r2SCAN meta-GGA gives an In atom (bonded to 6 O; 2.57 Å from the defect) at interstitial H (charge +1; as a hydroxyl; nearest metals Zn at 2.3 Å, Zn at 2.6 Å, In at 2.6 Å, In at 2.6 Å and Ga at 2.8 Å) in amorphous In-Ga-Zn-O (In:Ga:Zn = 5:1:3) (remark: not checked against measurements; a learned potential made the glass; without the cell's charged background, about 0.2 eV higher per unit of positive charge; with the core hole its sign may differ) an initial-state In 1s binding-energy shift (relative to its element's mean in the defect-free film) of -0.08 eV and an initial-state In 1s binding-energy shift (relative to the same atom without the defect) of 0.17 eV.
r2SCAN meta-GGA gives an In atom (bonded to 6 O; 3.68 Å from the defect) at an O vacancy holding two H (charge 0; as two H on metals; the missing O was bonded to 3 In and 1 Ga; nearest metals Ga at 1.9 Å, In at 2.3 Å, In at 2.4 Å, In at 2.8 Å and In at 3.6 Å) in amorphous InGaZnO4 of low density (5.53 g/cm³) (remark: not checked against measurements; a learned potential made the glass; includes a lasting rearrangement of the glass; with the core hole its sign may differ) an initial-state In 1s binding-energy shift (relative to its element's mean in the defect-free film) of -0.35 eV and an initial-state In 1s binding-energy shift (relative to the same atom without the defect) of -0.12 eV.
r2SCAN meta-GGA predicts that an In atom (bonded to 4 O and 1 H; to 5 O without the defect; 2.12 Å from the defect) at an O vacancy holding one H (charge +1; as H on metal; the missing O was bonded to 1 In, 1 Ga and 2 Zn; nearest metals Ga at 1.8 Å, Zn at 1.9 Å, In at 2.4 Å, Zn at 2.6 Å and Ga at 3.6 Å) in amorphous In-Ga-Zn oxide (In:Ga:Zn = 1:3:2) (remark: not checked against measurements; a learned potential made the glass; without the cell's charged background, about 0.2 eV higher per unit of positive charge; with the core hole its sign may differ) has an initial-state In 1s binding-energy shift (relative to its element's mean in the defect-free film) of 0.37 eV and an initial-state In 1s binding-energy shift (relative to the same atom without the defect) of 0.19 eV.
r2SCAN meta-GGA gives an In atom (bonded to 6 O; 2.68 Å from the defect) at interstitial H (charge -1; as H on metal; nearest metals Zn at 1.6 Å, Zn at 1.7 Å, In at 2.7 Å, Zn at 2.7 Å and In at 2.8 Å) in amorphous In-Zn-O with In:Zn = 1:3 (remark: not checked against measurements; a learned potential made the glass; usually not the lowest form at this charge; without the cell's charged background, about 0.2 eV higher per unit of positive charge; with the core hole its sign may differ) an initial-state In 1s binding-energy shift (relative to its element's mean in the defect-free film) of 0.07 eV and an initial-state In 1s binding-energy shift (relative to the same atom without the defect) of 0.13 eV.
r2SCAN meta-GGA gives an In atom (neighbours O at 2.14, 2.16, 2.22, 2.22 and 2.32 Å; H at 1.87 Å; nearest metal In at 3.17 Å; 1.87 Å from the defect) at interstitial H (charge -1; as H on metal; nearest metals In at 1.9 Å, In at 2.3 Å, In at 2.7 Å, In at 3.2 Å and Ga at 3.4 Å) in amorphous In-Ga-O with In:Ga = 1:1 (remark: not checked against measurements; a learned potential made the glass; usually not the lowest form at this charge; without the cell's charged background, about 0.2 eV higher per unit of positive charge; with the core hole its sign may differ) an initial-state In 1s binding-energy shift (relative to its element's mean in the defect-free film) of 0.14 eV and an initial-state In 1s binding-energy shift (relative to the same atom without the defect) of -0.05 eV.
r2SCAN meta-GGA gives an In atom (bonded to 6 O; 3.86 Å from the defect) at an O vacancy (charge +2; the missing O was bonded to 3 In; nearest metals In at 1.7 Å, In at 2.3 Å, In at 2.4 Å, In at 3.1 Å and In at 3.3 Å) in amorphous In-Ga-Zn-O (In:Ga:Zn = 10:1:1) (remark: not checked against measurements; a learned potential made the glass; includes a lasting rearrangement of the glass; without the cell's charged background, about 0.2 eV higher per unit of positive charge; with the core hole its sign may differ) an initial-state In 1s binding-energy shift (relative to its element's mean in the defect-free film) of -0.17 eV and an initial-state In 1s binding-energy shift (relative to the same atom without the defect) of -0.19 eV.
r2SCAN meta-GGA gives an In atom (with a share of the trapped electrons; neighbours O at 2.12, 2.20, 2.35, 2.39 and 2.44 Å; nearest metal In at 2.74 Å; 2.7 Å from the defect) at interstitial H (charge -1; as a hydroxyl; nearest metals Ga at 2.4 Å, In at 2.7 Å, In at 2.8 Å, Zn at 3.0 Å and In at 3.0 Å) in amorphous In-Ga-Zn-O (In:Ga:Zn = 1:1:2) (remark: not checked against measurements; a learned potential made the glass; it may ionize in a larger cell; metals trap two of the electrons, and in HSE06 such forms are almost never as stable as charge +1; includes a lasting rearrangement of the glass; without the cell's charged background, about 0.2 eV higher per unit of positive charge; with the core hole its sign may differ) an initial-state In 1s binding-energy shift (relative to its element's mean in the defect-free film) of 0.43 eV and an initial-state In 1s binding-energy shift (relative to the same atom without the defect) of -0.05 eV.
r2SCAN meta-GGA gives an In atom (bonded to 5 O; 3.52 Å from the defect) at an O vacancy holding two H (charge 0; as two H on metals; the missing O was bonded to 1 In, 1 Ga and 1 Zn; nearest metals Zn at 1.5 Å, Ga at 2.0 Å, In at 2.2 Å, Ga at 2.8 Å and Zn at 3.7 Å) in amorphous In-Ga-Zn oxide (In:Ga:Zn = 2:1:1) (remark: not checked against measurements; a learned potential made the glass; with the core hole its sign may differ) an initial-state In 1s binding-energy shift (relative to its element's mean in the defect-free film) of -0.16 eV and an initial-state In 1s binding-energy shift (relative to the same atom without the defect) of -0.40 eV.